monoclinic hafnia in P21/c, tantalum–calcium defect pair (TaHf–CaHf); DFT-HSE06 (remark: the host may rearrange around Ca_Hf–Ta_Hf(+1); the host may rearrange around Ca_Hf(0)); binding energy (> 0 is attractive) for Ca_Hf^0 + Ta_Hf^+ -> (Ca_Hf–Ta_Hf)^+ 0.12 eV